{"formula": "monoclinic Li₄Cl₃Br", "sg": "C2/m", "xc": "PBE0@PBE", "theoretical band gap E_g [eV]": 7.61}
{"formula": "rhombohedral ReMnPt₄Ga₂ intermetallic", "sg": "R3̄m", "xc": "GGA-PBEsol", "remark": "doubtful", "magnetic moment per atom [Bohr magnetons per atom]": 0.59}
{"formula": "orthorhombic Ba₃Ru₂SnO₉ (barium ruthenium tin oxide)", "sg": "Cmmm", "xc": "GGA-PBEsol", "density of states within about 0.4 eV of the Fermi energy [states/eV per atom]": 0.386, "spin polarisation of the electronic states near the Fermi level [%]": -9.40, "maximum atom-resolved spin moment [μ_B]": 1.355}
{"formula": "LaPbAlTiO6", "sg": "P42/mmc", "case": "-1% biaxial strain in the (001) plane", "xc": "mBJ", "theoretical min. direct gap [eV]": 2.562}